Calculated properties

r2SCAN predicts that alpha-Zr (P63/mmc) has an E_form of 0.01 eV/atom. r2SCAN+rVV10 gives ThPr₂S₅ (No. 62) an E_form of -2.40 eV/atom.